According to HSE06 on r2SCAN geometries, a Zn atom (bonded to 4 O; 3.49 Å from the defect) at an O vacancy with one H 2.6 Å away (charge -1; as H on metal; the missing O was bonded to 1 Ga and 2 Zn; the metals nearest to the vacant site are Zn at 1.4 Å, Zn at 1.5 Å, Zn at 1.8 Å, Ga at 2.5 Å and Zn at 2.9 Å) in a-GaZnO (Ga:Zn = 1:5) (remark: such values missed their lab check; a learned potential made the glass; it may ionize in a larger cell; metals trap two of the electrons, and in HSE06 such forms are almost never as stable as charge +1) has an electric quadrupole interaction constant C_Q(⁶⁷Zn) of -17.7 MHz.
At the HSE06 on r2SCAN geometries level, a Zn atom (bonded to 4 O; to 5 O without the defect; 2.99 Å from the defect) at an O vacancy holding one H (charge +1; as H on metal; the missing O was bonded to 2 In and 2 Zn; nearest metals Zn at 2.0 Å, In at 2.3 Å, In at 2.3 Å, Zn at 3.0 Å and Zn at 3.1 Å) in a-InGaZnO (In:Ga:Zn = 2:1:3) (remark: such values missed their lab check; a learned potential made the glass) shows an electric quadrupole interaction constant C_Q(⁶⁷Zn) of -17.2 MHz.
According to LAK on r2SCAN geometries, a Zn atom (bonded to 4 O; 3.62 Å from the defect) at an O vacancy holding one H (charge +1; as H on metal; the missing O was bonded to 3 In and 1 Zn; nearest metals In at 2.1 Å, In at 2.2 Å, Zn at 2.6 Å, In at 2.7 Å and Zn at 2.9 Å) in a-InGaZnO (In:Ga:Zn = 3:1:1) (remark: such values missed their lab check; a learned potential made the glass) has an electric quadrupole interaction constant C_Q(⁶⁷Zn) of 15.0 MHz.
According to HSE06 on r2SCAN geometries, a Zn atom (bonded to 5 O; 3.79 Å from the defect) at interstitial H (charge -1; as H on metal; nearest metals In at 1.8 Å, Zn at 1.8 Å, Zn at 2.8 Å, Zn at 2.9 Å and Zn at 3.0 Å) in a-InZnO (In:Zn = 1:5) (remark: such values missed their lab check; a learned potential made the glass; usually not the lowest form at this charge) has an electric quadrupole interaction constant C_Q(⁶⁷Zn) of 33.6 MHz.